With BLYP+SOC, we obtain for CrFe2Rh (I4/mmm) (remark: doubtful: the run may have ended in a false, metastable or unconverged electronic or spin state) a density of states within about 0.2 eV of the Fermi level of 1.425 states/eV per atom and a largest spin moment on one atom of 0.011 μB. Calculations on Ti2Cu3Ga (P2/m) with vdW-DF-C09 yield a calculated band gap of 0.00 eV. With TASK, we obtain for the (001) surface of LiO2 (Pbca) (11.0 Å film) an electron affinity of 4.22 eV. With r2SCAN+SOC, we obtain for Te_Se in La4PtSeS2 (P2/m) (1 in 4) (remark: doubtful: it includes the strain energy of another functional's geometry) a substitution energy of 1.19 eV. With DFT-r2SCAN, we obtain for V_Si (q = 0) (site 2 of 6) in SnSi6C2Ge5 (P1) (28-atom cell) a density of states within about 0.4 eV of the Fermi level of 0.196 states/eV per atom. With DFT-PBEsol, we obtain for V_Pd (q = 0) (site 3 of 5) in WMnPd14 (P4/mmm) (32-atom cell, from the pure elements) a formation energy of 1.88 eV. Calculations on the (100) surface of ZrPd3 (I4/mmm) (5.9 Å film) with PBEsol+DMFT yield a largest lasting moment of a d shell in the paramagnet of 0.026 μB, a largest instantaneous moment of a d shell of 0.774 μB and a mass enhancement of the quasiparticles of 1.014. Calculations on Pb4SSe2Te (P4/mmm) with DFT-PBEsol yield an elastic constant C44 of 15.47 GPa, a Poisson's ratio (Hill average) of 0.270, a longitudinal speed of sound in a polycrystal of 3.301 km/s, a transverse speed of sound in a polycrystal of 1.853 km/s and an elastic Debye temperature of 199.8 K. Calculations on Fe substituting for Cu in Cu2Al3 (P-3m1) (1 in 12) with PET-OMat-S (machine-learned potential) yield a substitution energy of -1.24 eV. With MS-B86bl, we obtain for LaRu2GeN (Cmcm) a density of states within about 0.4 eV of the Fermi level of 0.509 states/eV per atom. With r2SCAN+SOC, we obtain for InAl3AsSb3 (Cm) a hole mass (harmonic mean over directions) of 0.156 m_e. Calculations on As_Ir in L10 VIr (1 in 16) with DFT (LDA) yield a density of states within about 0.4 eV of the Fermi level of 1.003 states/eV per atom. With PET-OMAD-S (machine-learned potential), we obtain for HfSnS3Se (Imm2) (remark: without LO-TO splitting) a highest zone-center phonon frequency of 319 cm⁻¹. With rev-vdW-DF2, we obtain for a (110) film of MoO2 (molybdenum dioxide) (about 10 Å thick, with Se for the outermost O) a density of states within about 0.2 eV of the Fermi level of 0.561 states/eV per atom. Calculations on H_i (q = 0) in RbK3Na2As2 (P3m1) (32-atom cell) with r2SCAN+D4 (remark: doubtful: the moment doesn't fit the electron count, so bands are partly filled on this k-mesh) yield a net spin moment of the cell of 0.514 μB and a largest spin moment on one atom of 0.087 μB. Calculations on Ta5WRu4 (P4/mmm) with r2SCAN+D3(BJ) yield a volume of 15.8 Å³ per atom. Calculations on a neutral Fr interstitial in FrNiBr3 (P63/mmc) (30-atom cell) with DFT-r2SCAN yield a net spin moment of the cell of 11 μB and a largest spin moment on one atom of 1.551 μB. With BLYP, we obtain for the (0001) facet of Au2CuZn4 (R-3m) (6.8 Å film) a work function of 3.87 eV. Calculations on the (11-20) facet of CdZn4S2Te3 (R3m) (4.2 Å film) with HISS+SOC yield a calculated smallest direct gap of 3.556 eV. Calculations on the (100) surface of Pb2FeTaO6 (I4/m) (11.2 Å film) with rMS-RPBEl (remark: not the ground state; doubtful: the cells may differ in a second way, such as a distortion that only some of them made, so their differences needn't come from the stated change) yield a calculated band gap of 0.84 eV. With DFT-r2SCAN, we obtain for Cl_Se (4-fold site) in PbCd3Se2Te2 (Cm) (1 in 8) a substitution energy of 0.23 eV. With r2SCAN+D3(BJ)-ATM, we obtain for the (111) facet of Nb2Ru6B (Fm-3m) (9.1 Å film) a surface energy of 3.09 J/m². Calculations on HfTi2N3 (P4/nmm) with DFT-r2SCAN yield a density of states within about 0.4 eV of the Fermi level of 0.383 states/eV per atom. Calculations on a (10-10) film of Ca2Au6Sb (about 11 Å thick (on the ordered crystal's own axes), with Pt for the outermost Au) with DFT-HSE06 yield a density of states within about 0.2 eV of the Fermi level of 0.290 states/eV per atom.